First-principles data

According to PBEsol, Pb$_{2}$O$_{3}$ [P2$_{1}$/c] (at 8 GPa) has a lowest optical-branch frequency at the BZ center (negative for an imaginary mode) of 46.45 cm⁻¹.
According to r2SCAN, MgZrCu [P4/nmm] (fixed MgZrAg cell) has a mean nearest-neighbour distance of 2.860 Å and an average Cu-site bond length (12 nearest neighbors) of 3.016 Å.
According to PBEsol, GeRu2O6 [P-31m] has a net spin moment of 0.2 Bohr magnetons per atom.
According to GFN1-xTB (tight binding), ordered In$_{0.25}$Ga$_{0.5}$Al$_{0.25}$As [R3m] has a lowest optical-branch frequency at the BZ center (negative for an imaginary mode) of 23.22 cm⁻¹.
According to PBEsol, ordered Cs$_{0.5}$Rb$_{0.5}$AlS$_{2}$ [C2] has a hole effective mass (harmonic mean over directions) of 1.738 mₑ, a G$_{VRH}$ of 8.47 GPa, a Hill Young's modulus E$_{H}$ of 21.77 GPa, a Γ-point frequency of the computational cell's topmost phonon branch of 519.2 cm⁻¹, an excess enthalpy over a mechanical mixture of C2/c RbAlS$_{2}$ and C2/c CsAlS$_{2}$ of 2.749 meV/atom and a ν$_{VRH}$ of 0.285.
At the PBEsol level, Ca$_{2}$As$_{2}$O$_{7}$ [P-1] shows a low-frequency dielectric constant of 11.
At the PET-OMat-S (machine-learned potential) level, Al$_{2}$SiTe [I-42d] shows a V/N of 27 Å^3/atom.
According to r2SCAN, Be2Cd2SeTe3 [Fmm2] has a V/N of 27 Å^3/atom.
At the TPSS level, TaTiCN [P-6m2] shows a formation energy per atom of -0.8 eV per atom.
According to PET-OMAD-S (machine-learned potential), ZrMo5 [Cmmm] (remark: without LO-TO splitting) has a top zone-centre optical mode of 256 cm⁻¹.
At the PET-OMat-S (machine-learned potential) level, In$_{2}$AlSb$_{3}$ [C222$_{1}$] shows an isotropic average of the lattice thermal conductivity tensor at 300 K of 8.758 W m⁻¹ K⁻¹ and an isotopically pure lattice thermal conductivity κ$_{pure}$ at 300 K, averaged over x, y and z of 8.792 W m⁻¹ K⁻¹.
According to SevenNet-l3i5 (machine-learned potential), Y2CS [R-3m] has a V/N of 19 Å^3/atom.
According to BLYP, Bi$_{2}$Se$_{3}$ [P2$_{1}$/m] (-3% equibiaxial strain in (100)) has a calculated E$_{g}$ of 1.1 eV. As measured, unstrained Bi2Se3 (tetradymite type, R-3m) has a band gap of 0.28 eV.
According to HSE06, TiNiIn [P63/mmc] has an incompressibility of 133 GPa.
At the LDA level, ZnZr$_{3}$ [P-6m2] shows a V/N of 20 Å^3/atom.
According to LDA, ScHfN$_{2}$ [R-3m] (remark: doubtful: it includes the strain energy of another functional's geometry) has a formation energy per atom of -2.3 eV per atom.